crystal & space group & system & method & remark & calculated band gap [eV] & experimental value \\
\hline
MgAl6GeP8 & Pm, No. 6 & - & HSE06 & - & 2.1 & - \\
Zn3(IO6)(IO3) & R3 & - & r2SCAN & - & 1.9 & - \\
Li3InSiSe5 & Pna2_1, No. 33 & - & r2SCAN+rVV10 & - & 2.5 & - \\
(N2O)(CF4)2(PF5)5 & R3m, No. 160 & - & r2SCAN+rVV10 & - & 7.2 & - \\
CdSe & Fm-3m & start: HSE06 & GW (G₀W₀@HSE06) & - & 0.6 & CdSe (phase not stated): band gap 1.74 eV (direct, approximate) \\
Tb4O4(O2)Cl2 & C2/m, No. 12 & - & HSE06 & 4f levels left out & 5.5 & - \\
beryllium silicon nitride (BeSiN2) & Pmc2_1, No. 26 & - & HSE06 & - & 6.4 & - \\
CsRb3MgBr6 & R-3c, No. 167 & - & HSE06 & - & 5.2 & - \\
Hf3TeSe5 & P31m, No. 157 & - & HSE06 & - & 0.9 & - \\
LiVMo2S6 & P6_3/mcm, No. 193 & - & HSE06 & - & 1.5 & - \\
ordered RbSn0.25Ge0.25Si0.5 & I-4, No. 82 & - & r2SCAN+rVV10 & - & 1.3 & - \\
AgCu3I4 & I-42m & - & HSE06 & - & 2.5 & - \\